Formula & Space group & Theory & Mean Bader charge (Ba) [e] & Mean Bader charge (Pd) [e] \\
\hline
Pd$_7$Ba$_2$ & R-3m, #166 & r2SCAN & 1.24 & -0.36 \\